DFT results

We ran vdW-DF-cx on Co2SiGe (P21) and found that its mixing energy relative to CoSi and CoGe in the P213 structure is 25.38 meV per atom.